DFT results

MgAg2Zn6 in #12 by SevenNet-0 (machine-learned potential) (remark: without LO-TO splitting) => maximum zone-center phonon frequency (no LO-TO splitting) 219 cm-1